Task: estimate the RPBE ΔSCF on r2SCAN+rVV10 geometries result for a surface Mo atom (bonded to 10 Mo, and to 2 Cl of the adsorbate; 0.1 Å above the adsorbate-free surface's top heavy atom) beside reacted SiCl2 (split into Si (on Mo) and 2 × Cl (on Mo)) on pristine Mo(110) (at a coverage of 0.89/nm²) (remark: its lab check passed, but had no case like this; other products may be lower).
Answer: binding energy of the Mo 3d5/2 photoemission line (zero at the Fermi level, calibrated using one measured line) 227.80 eV and Mo 3d5/2 binding energy shift relative to the substrate peak -0.09 eV